Computed values

[transition-state theory on r2SCAN+rVV10] amorphous Al2O3 with 7.2 OH per nm², reaction [C6H5N]H* + MoCp2H2 → [C6H5N]MoH(C5H5)2* + H2 (MoCp2H2 = bis(cyclopentadienyl)dihydridomolybdenum) at a full inhibitor layer of aniline (bound by aniline + OH* → C6H6N* + H2O; 4.5 per nm²), 1.11 nm² cell, gas at 10 Pa (remark: not checked against measurements; from a constrained structure, not a true saddle; one patch of a glass that a learned potential made; the slab has a lower form; with estimated vibrations): Arrhenius activation energy referenced to the adsorbed state at 250 °C = 6.37 eV, base-10 logarithm of the Arrhenius A factor for reaction from the adsorbed precursor state in s⁻¹ at 250 °C = 12.3, common logarithm of the forward reaction rate coefficient (per second, from the adsorbed state) at 250 °C = -49.1, log10 of the reaction probability per surface collision at 250 °C = -62.4
[transition-state theory on optB88-vdW//r2SCAN+rVV10] amorphous TiO2 with 4.1 OH per nm², reaction O-H* + TiCl4 → O-TiCl3* + HCl at a full inhibitor layer of bis(dimethylamino)dimethylsilane (bound by SiMe2(NMe2)2 + H* → SiC4H12N* + C2H7N; 2.0 per nm²), less one molecule per cell,, 1.46 nm² cell, gas at 10 Pa (remark: not checked against measurements; one patch of a glass that a learned potential made; with estimated vibrations): Arrhenius activation energy referenced to the adsorbed state at 250 °C = 0.54 eV, common logarithm of the forward reaction rate coefficient (per second, from the adsorbed state) at 250 °C = 7.9, log10 of the rate constant of the reverse reaction in s⁻¹ at 250 °C = 7.7, Arrhenius desorption energy E_des of the gaseous product, T = 250 °C = 0.43 eV, log10 of the desorption rate constant of the gaseous product in s⁻¹ at 250 °C = 11.0, log10 of the reaction probability per surface collision at 250 °C = 0.0
[transition-state theory on HSE06-D3(BJ)//r2SCAN+rVV10] a-HfO₂ slab with 6.7 surface OH per nm², reaction O-H* + MoO2Cl2 → O-MoO2Cl* + HCl at a full inhibitor layer of acetylacetone (enol) (bound by Hacac + OH* → C5H7O2* + H2O; 3.3 per nm²), 1.19 nm² periodic slab, gas held at 10 Pa (remark: not checked against measurements; from a constrained structure, not a true saddle; one patch of a glass that a learned potential made; with estimated vibrations): Arrhenius activation energy referenced to the adsorbed state at 400 °C = 0.86 eV, common logarithm of the forward reaction rate coefficient (per second, from the adsorbed state) at 400 °C = 5.3, log10 of the rate constant of the reverse reaction in s⁻¹ at 400 °C = 9.8, log10 of the reaction probability per surface collision at 400 °C = -6.3
[transition-state theory on rev-vdW-DF2//r2SCAN+rVV10] amorphous MoO₃ surface bearing 4.1 OH groups per square nanometer, a model of the native oxide on Mo metal, reaction O-H* + HfCl4 → O-HfCl3* + HCl at a full inhibitor layer of butanethiol (bound by BuSH + OH* → C4H9S* + H2O; 4.1 per nm²), less one molecule per cell,, 1.46 nm² periodic slab, gas held at 10 Pa (remark: not checked against measurements; from a constrained structure, not a true saddle; one patch of a glass that a learned potential made; the products lie above the transition state; with estimated vibrations): Arrhenius activation energy referenced to the adsorbed state at 250 °C = 0.52 eV, common logarithm of the forward reaction rate coefficient (per second, from the adsorbed state) at 250 °C = 8.1, log10 of the reaction probability per surface collision at 250 °C = -0.6
[transition-state theory on optB88-vdW//r2SCAN+rVV10] a-Si₃N₄ slab terminated by NH₂ (4.3 nm⁻²) and NH (4.3 nm⁻²), reaction N-H* + HfCl4 → N-HfCl3* + HCl at a full inhibitor layer of butanal (bound by butanal → C4H8O*; 0.9 per nm²), 1.16 nm² periodic slab, gas held at 10 Pa (remark: not checked against measurements; from a constrained structure, not a true saddle; its edge-sharing tetrahedra may be unusually reactive; one patch of a glass that a learned potential made; the slab has a lower form; with estimated vibrations): Arrhenius activation energy referenced to the adsorbed state at 250 °C = 0.68 eV, common logarithm of the forward reaction rate coefficient (per second, from the adsorbed state) at 250 °C = 6.6, log10 of the rate constant of the reverse reaction in s⁻¹ at 250 °C = 12.3, log10 of the reaction probability per surface collision at 250 °C = 0.0
[transition-state theory on r2SCAN+rVV10] amorphous WO₃, OH coverage 4.1 nm⁻² (native WOx model), reaction OH* + H2 → H* + H2O, 1.46 nm² periodic slab, gas held at 10 Pa (remark: this method missed its lab check on barriers; an upper limit; from a constrained structure, not a true saddle; one patch of a glass that a learned potential made; with estimated vibrations): Arrhenius activation energy referenced to the adsorbed state at 250 °C = 1.64 eV, base-10 logarithm of the Arrhenius A factor for reaction from the adsorbed precursor state in s⁻¹ at 250 °C = 12.3, common logarithm of the forward reaction rate coefficient (per second, from the adsorbed state) at 250 °C = -3.5, log10 of the reaction probability per surface collision at 250 °C = -16.8
[transition-state theory on r2SCAN+rVV10] bare Ru(0001), reaction Ru(EtCp)(dmpd) → C14H19Ru* + H* (by C-H scission; Ru(EtCp)(dmpd) = (2,4-dimethylpentadienyl)(ethylcyclopentadienyl)ruthenium) at a full inhibitor layer of aniline (bound by aniline → C6H6N* + ½ H2; 1.9 per nm²), less one molecule per cell,, 1.57 nm² cell, gas at 10 Pa (remark: not checked against measurements; with estimated vibrations): Arrhenius activation energy referenced to the adsorbed state at 250 °C = 0.18 eV, base-10 logarithm of the Arrhenius A factor for reaction from the adsorbed precursor state in s⁻¹ at 250 °C = 13.1, common logarithm of the forward reaction rate coefficient (per second, from the adsorbed state) at 250 °C = 11.4, log10 of the rate constant of the reverse reaction in s⁻¹ at 250 °C = 5.2, log10 of the reaction probability per surface collision at 250 °C = 0.0
[transition-state theory on rev-vdW-DF2//r2SCAN+rVV10] bare tungsten(110), reaction [C4H10O3P]H* + Mo(NtBu)2(NMe2)2 → [C4H10O3P]Mo(NtBu)2(NMe2)* + HNMe2 (Mo(NtBu)2(NMe2)2 = bis(tert-butylimido)bis(dimethylamido)molybdenum) at a full inhibitor layer of butylphosphonic acid (bound by BuPO3H2 → PC4H10O3* + ½ H2; 5.4 per nm²), less one molecule per cell,, 1.48 nm² periodic slab, gas held at 10 Pa (remark: not checked against measurements; from a constrained structure, not a true saddle; other bonds change too; the reference layer relaxed to a lower form; the top may be a constrained point on the way into the layer; with estimated vibrations): Arrhenius activation energy referenced to the adsorbed state at 250 °C = 0.96 eV, common logarithm of the forward reaction rate coefficient (per second, from the adsorbed state) at 250 °C = 0.0, log10 of the reaction probability per surface collision at 250 °C = -15.0
[transition-state theory on rev-vdW-DF2//r2SCAN+rVV10] bare copper(111), reaction RuO4 → RuO3* + O* at a full inhibitor layer of 1,3-dimethylimidazol-2-ylidene (bound by IMe → C5H7N2* + ½ H2; 3.4 per nm²), less one molecule per cell,, 1.48 nm² periodic slab, gas held at 10 Pa (remark: not checked against measurements; the inhibitors move aside, over an unknown barrier; with estimated vibrations): Arrhenius activation energy referenced to the adsorbed state at 250 °C = 0.68 eV, common logarithm of the forward reaction rate coefficient (per second, from the adsorbed state) at 250 °C = 6.6, log10 of the rate constant of the reverse reaction in s⁻¹ at 250 °C = 10.5, log10 of the forward turnover frequency in s⁻¹ at 250 °C, neglecting the reverse reaction = 4.3
[transition-state theory on optB88-vdW//r2SCAN+rVV10] methylated amorphous SiO₂ as a model for SiOCH, with 2.8 Si–CH₃ nm⁻² and 1.4 OH nm⁻², reaction [C4H11NSi]H* + RuO4 → [C4H11NSi]ORuO2(OH)* at a full inhibitor layer of bis(dimethylamino)dimethylsilane (bound by SiMe2(NMe2)2 + H* → SiC4H12N* + C2H7N; 0.7 per nm²), 1.45 nm² periodic slab, gas held at 10 Pa (remark: not checked against measurements; one patch of a glass that a learned potential made; the slab may have a lower form; with estimated vibrations): Arrhenius activation energy referenced to the adsorbed state at 250 °C = 0.20 eV, common logarithm of the forward reaction rate coefficient (per second, from the adsorbed state) at 250 °C = 10.5, log10 of the rate constant of the reverse reaction in s⁻¹ at 250 °C = 5.4, log10 of the forward turnover frequency in s⁻¹ at 250 °C, neglecting the reverse reaction = 3.9
[transition-state theory on HSE06-D3(BJ)//r2SCAN+rVV10] Si(100)-2×1:Cl, with a single Cl on every dimer atom, reaction Cl* + Ge2H6 → H* + GeH2(GeH3)Cl, 1.18 nm² periodic slab, gas held at 10 Pa (remark: r2SCAN+rVV10 missed its lab check on sticking probabilities): Arrhenius activation energy referenced to the adsorbed state at 250 °C = 1.49 eV, common logarithm of the forward reaction rate coefficient (per second, from the adsorbed state) at 250 °C = -2.9, log10 of the rate constant of the reverse reaction in s⁻¹ at 250 °C = 1.8, log10 of the reaction probability per surface collision at 250 °C = -16.2
[transition-state theory on rev-vdW-DF2//r2SCAN+rVV10] amorphous Ta2O5 with 4.7 OH per nm², reaction O-H* + MoO2Cl2 → O-MoO2Cl* + HCl at a full inhibitor layer of butanethiol (bound by BuSH + OH* → C4H9S* + H2O; 3.1 per nm²), less one molecule per cell,, 1.27 nm² cell, gas at 10 Pa (remark: not checked against measurements; an unconfirmed saddle; one patch of a glass that a learned potential made; the slab has a lower form; with estimated vibrations): Arrhenius activation energy referenced to the adsorbed state at 400 °C = 0.52 eV, common logarithm of the forward reaction rate coefficient (per second, from the adsorbed state) at 400 °C = 9.3, log10 of the rate constant of the reverse reaction in s⁻¹ at 400 °C = 12.5, log10 of the reaction probability per surface collision at 400 °C = -2.8
[transition-state theory on rev-vdW-DF2//r2SCAN+rVV10] bare TiN(100) slab, reaction H2 → H* + H* (on the surface's metal atoms), 1.16 nm² periodic slab, gas held at 10 Pa (remark: r2SCAN+rVV10 missed its lab check on barriers): Arrhenius activation energy referenced to the adsorbed state at 250 °C = 1.15 eV, common logarithm of the forward reaction rate coefficient (per second, from the adsorbed state) at 250 °C = 1.1, log10 of the rate constant of the reverse reaction in s⁻¹ at 250 °C = 8.6, log10 of the reaction probability per surface collision at 250 °C = -12.8
[transition-state theory on r2SCAN+rVV10] bare molybdenum(110), reaction GaCl3 → GaCl2* + Cl* at a full inhibitor layer of aniline (bound by aniline → C6H6N* + ½ H2; 2.6 per nm²), 1.54 nm² periodic slab, gas held at 10 Pa (remark: not checked against measurements; from a constrained structure, not a true saddle; the inhibitors move aside, over an unknown barrier; with estimated vibrations): Arrhenius activation energy referenced to the adsorbed state at 250 °C = 0.83 eV, base-10 logarithm of the Arrhenius A factor for reaction from the adsorbed precursor state in s⁻¹ at 250 °C = 13.1, common logarithm of the forward reaction rate coefficient (per second, from the adsorbed state) at 250 °C = 5.1, log10 of the rate constant of the reverse reaction in s⁻¹ at 250 °C = 10.0, log10 of the forward turnover frequency in s⁻¹ at 250 °C, neglecting the reverse reaction = 4.2
[transition-state theory on HSE06-D3(BJ)//r2SCAN+rVV10] hydroxylated m-ZrO₂(1̄11) with 4.5 bridging OH/nm², reaction [C4H10O3P]H* + HfCl4 → [C4H10O3P]HfCl3* + HCl at a full inhibitor layer of butylphosphonic acid (bound by BuPO3H2 + OH* → PC4H10O3* + H2O; 4.5 per nm²), less one molecule per cell,, 1.33 nm² periodic slab, gas held at 10 Pa (remark: not checked against measurements; an unconfirmed saddle; the reference layer relaxed to a lower form; with estimated vibrations): Arrhenius activation energy referenced to the adsorbed state at 250 °C = 0.46 eV, common logarithm of the forward reaction rate coefficient (per second, from the adsorbed state) at 250 °C = 7.8, log10 of the reaction probability per surface collision at 250 °C = -3.5
[transition-state theory on optB88-vdW//r2SCAN+rVV10] Cu₂O(100) with 5.6 bridging OH per 100 Å² (model for the native oxide on copper), reaction C5H7O2* + H2O → Hacac + OH* at a full inhibitor layer of acetylacetone (enol) (bound by Hacac + OH* → C5H7O2* + H2O; 2.8 per nm²), 1.43 nm² periodic slab, gas held at 10 Pa (remark: r2SCAN+rVV10 missed its lab check on layers' densities and losses; a higher saddle may lie on the way; the saddle covers only part of the step; the top comes before the co-reactant splits): Arrhenius activation energy referenced to the adsorbed state at 250 °C = 0.91 eV, common logarithm of the forward reaction rate coefficient (per second, from the adsorbed state) at 250 °C = 3.7, log10 of the rate constant of the reverse reaction in s⁻¹ at 250 °C = 4.2, log10 of the reaction probability per surface collision at 250 °C = -8.8